DFT results

r²SCAN ΔSCF on r²SCAN+rVV10 geometries run on clean Ru(0001) surface, surface Ru atom (bonded to H and 9 Ru, and to C and Si of the adsorbate; 0.1 Å above the adsorbate-free surface's top heavy atom; one of 2 alike) beside reacted SiHMe3 (split into C3H9Si (on Ru) and H (on Ru)), at a coverage of 0.99/nm² (remark: its lab check passed, but had no case like this; other products may be lower) finished: Ru 3d5/2 XPS peak position on a Fermi-referenced binding-energy scale calibrated with one measured line = 279.74 eV, ruthenium 3d5/2 core-electron binding energy shift (ΔCEBE) from the same level in the substrate = -0.26 eV, initial-state contribution to the Ru 3d5/2 core-level shift relative to the substrate peak = -0.21 eV, core-hole screening contribution to the Ru 3d5/2 BE shift relative to the substrate signal = -0.05 eV